gaseous Si(NMe2)(OH), name: (dimethylamido)(hydroxo)silicon by ωB97X-D3(BJ) → Hirshfeld charge on the Si atom 0.22 e, Hirshfeld charge on the dimethylamido ligand -0.07 e, Hirshfeld charge on the hydroxo ligand -0.15 e
gaseous SiMe3(NEt2)⁺, doublet, cation of: (diethylamino)trimethylsilane by ωB97X-D3(BJ) → Hirshfeld charge on the Si atom 0.46 e, Hirshfeld charge on each methyl ligand -0.01 e, Hirshfeld charge on the diethylamido ligand 0.57 e, Hirshfeld spin population on the Si atom 0.03, lowest Hirshfeld spin population on one methyl ligand 0.00, highest Hirshfeld spin population on one methyl ligand 0.03
gaseous SiCl2(OMe)⁺, singlet, cation of: dichloro(methoxo)silicon by ωB97X-D3(BJ) → Hirshfeld charge on the Si atom 0.70 e, Hirshfeld charge on each Cl atom 0.10 e, Hirshfeld charge on the methoxo ligand 0.08 e
gaseous Si(GeH3)F3⁻, doublet, anion of: trifluoro(germyl)silane by ωB97X-D3(BJ) → Hirshfeld charge on the Si atom 0.20 e, Hirshfeld charge on the germyl ligand -0.39 e, least positive Hirshfeld charge on one F atom -0.29 e, most positive Hirshfeld charge on one F atom -0.26 e, Hirshfeld spin population on the Si atom 0.46, Hirshfeld spin population on the germyl ligand 0.43
gaseous Si(nPr)F3, name: trifluoro(propyl)silane by ωB97X-D3(BJ) → Hirshfeld charge on the Si atom 0.58 e, Hirshfeld charge on the propyl ligand 0.00 e, Hirshfeld charge on each F atom -0.19 e
gaseous SiMe(CF3)⁻, doublet, anion of: methyl(trifluoromethyl)silicon by ωB97X-D3(BJ) → Hirshfeld charge on the Si atom -0.33 e, Hirshfeld charge on the methyl ligand -0.27 e, Hirshfeld charge on the trifluoromethyl ligand -0.41 e, Hirshfeld spin population on the Si atom 0.80, Hirshfeld spin population on the methyl ligand 0.09, Hirshfeld spin population on the trifluoromethyl ligand 0.11
gaseous SiF2(OEt)⁻, singlet, anion of: ethoxodifluorosilicon by ωB97X-D3(BJ) → Hirshfeld charge on the Si atom -0.03 e, Hirshfeld charge on each F atom -0.30 e, Hirshfeld charge on the ethoxo ligand -0.36 e
gaseous Si(tBu)Cl3⁺, doublet, cation of: (tert-butyl)trichlorosilane by ωB97X-D3(BJ) → Hirshfeld charge on the Si atom 0.43 e, Hirshfeld charge on the tert-butyl ligand 0.50 e, Hirshfeld charge on each Cl atom 0.03 e, Hirshfeld spin population on the Si atom 0.19, Hirshfeld spin population on the tert-butyl ligand 0.65, Hirshfeld spin population on each Cl atom 0.05
gaseous SiH3(NH2)⁺, doublet, cation of: aminosilane by ωB97X-D3(BJ) → Hirshfeld charge on the Si atom 0.54 e, least positive Hirshfeld charge on one lone H on the central Si -0.01 e, most positive Hirshfeld charge on one lone H on the central Si 0.00 e, Hirshfeld charge on the amido ligand 0.48 e, Hirshfeld spin population on the Si atom 0.06, lowest Hirshfeld spin population on one lone H on the central Si 0.01
gaseous SiHClBr, name: bromochlorosilyl radical by ωB97X-D3(BJ) → Hirshfeld charge on the Si atom 0.25 e, Hirshfeld charge on the H atom -0.05 e, Hirshfeld charge on the Cl atom -0.11 e, Hirshfeld charge on the Br atom -0.09 e, Hirshfeld spin population on the Si atom 0.70, Hirshfeld spin population on the H atom 0.07
gaseous SiH2(C2H4)⁺, doublet, cation of: (ethylene)dihydridosilicon by ωB97X-D3(BJ) → Hirshfeld charge on the Si atom 0.60 e, Hirshfeld charge on each lone H on the central Si 0.01 e, Hirshfeld charge on the ethylene ligand 0.38 e, Hirshfeld spin population on the Si atom 0.45, Hirshfeld spin population on each lone H on the central Si 0.01, Hirshfeld spin population on the ethylene ligand 0.54
gaseous SiMe(OEt)2⁻, singlet, anion of: diethoxo(methyl)silicon by ωB97X-D3(BJ) → Hirshfeld charge on the Si atom -0.04 e, Hirshfeld charge on the methyl ligand -0.27 e, Hirshfeld charge on each ethoxo ligand -0.35 e
gaseous SiCl2(NCMe)⁻, doublet, in loosely held pieces, anion of: (acetonitrile)dichlorosilicon by ωB97X-D3(BJ) → Hirshfeld charge on the Si atom -0.23 e, Hirshfeld charge on each Cl atom -0.32 e, Hirshfeld spin population on the Si atom 0.79, Hirshfeld spin population on each Cl atom 0.08
gaseous SiO⁻, doublet, anion of: silicon monoxide by ωB97X-D3(BJ) (remark: more diffuse functions might bind the anion more) → Hirshfeld charge on the Si atom -0.42 e, Hirshfeld charge on the O atom -0.58 e, Hirshfeld spin population on the Si atom 0.86, Hirshfeld spin population on the O atom 0.14
gaseous Si(vinyl)F3⁻, doublet, anion of: trifluoro(vinyl)silane by ωB97X-D3(BJ) (remark: the ion is at best metastable) → Hirshfeld charge on the Si atom 0.42 e, Hirshfeld charge on the vinyl ligand -0.67 e, Hirshfeld charge on each F atom -0.25 e, Hirshfeld spin population on the Si atom 0.15, Hirshfeld spin population on the vinyl ligand 0.81, Hirshfeld spin population on each F atom 0.01
gaseous SiF2(OH)⁻, singlet, anion of: difluoro(hydroxo)silicon by ωB97X-D3(BJ) → Hirshfeld charge on the Si atom -0.07 e, Hirshfeld charge on each F atom -0.32 e, Hirshfeld charge on the hydroxo ligand -0.29 e
gaseous SiF4(NMe3)⁺, doublet, in loosely held pieces, cation of: tetrafluoro(trimethylamine)silicon by ωB97X-D3(BJ) → Hirshfeld charge on the Si atom 0.70 e, least positive Hirshfeld charge on one F atom -0.18 e, most positive Hirshfeld charge on one F atom -0.16 e, Hirshfeld spin population on the Si atom 0.00, Hirshfeld spin population on each F atom 0.00
gaseous SiCl3(OMe)⁻, doublet, anion of: trichloro(methoxy)silane by ωB97X-D3(BJ) → Hirshfeld charge on the Si atom 0.21 e, least positive Hirshfeld charge on one Cl atom -0.35 e, most positive Hirshfeld charge on one Cl atom -0.25 e, Hirshfeld charge on the methoxo ligand -0.27 e, Hirshfeld spin population on the Si atom 0.54, lowest Hirshfeld spin population on one Cl atom 0.06
gaseous SiBr3I⁺, doublet, cation of: tribromoiodosilane by ωB97X-D3(BJ) → Hirshfeld charge on the Si atom 0.29 e, least positive Hirshfeld charge on one Br atom 0.08 e, most positive Hirshfeld charge on one Br atom 0.15 e, Hirshfeld charge on the I atom 0.40 e, Hirshfeld spin population on the Si atom 0.01, lowest Hirshfeld spin population on one Br atom 0.00
gaseous SiH(SH), name: hydrido(sulfanyl)silicon by ωB97X-D3(BJ) → Hirshfeld charge on the Si atom 0.15 e, Hirshfeld charge on the lone H on the central Si -0.10 e, Hirshfeld charge on the sulfanyl ligand -0.06 e
gaseous SiH2(OEt), name: ethoxodihydridosilicon by ωB97X-D3(BJ) → Hirshfeld charge on the Si atom 0.28 e, least positive Hirshfeld charge on one lone H on the central Si -0.08 e, most positive Hirshfeld charge on one lone H on the central Si -0.07 e, Hirshfeld charge on the ethoxo ligand -0.13 e, Hirshfeld spin population on the Si atom 0.76, lowest Hirshfeld spin population on one lone H on the central Si 0.06
gaseous SiCpCl3⁻, doublet, anion of: trichloro(cyclopentadienyl)silane by ωB97X-D3(BJ) → Hirshfeld charge on the Si atom 0.20 e, Hirshfeld charge on the cyclopentadienyl ligand -0.33 e, least positive Hirshfeld charge on one Cl atom -0.35 e, most positive Hirshfeld charge on one Cl atom -0.23 e, Hirshfeld spin population on the Si atom 0.52, Hirshfeld spin population on the cyclopentadienyl ligand 0.05
gaseous SiCl2(SH), name: dichloro(sulfanyl)silicon by ωB97X-D3(BJ) → Hirshfeld charge on the Si atom 0.25 e, Hirshfeld charge on each Cl atom -0.10 e, Hirshfeld charge on the sulfanyl ligand -0.03 e, Hirshfeld spin population on the Si atom 0.64, Hirshfeld spin population on each Cl atom 0.10, Hirshfeld spin population on the sulfanyl ligand 0.15
gaseous SiMe2(NH2)⁺, singlet, cation of: amidodimethylsilicon by ωB97X-D3(BJ) → Hirshfeld charge on the Si atom 0.69 e, Hirshfeld charge on each methyl ligand 0.10 e, Hirshfeld charge on the amido ligand 0.11 e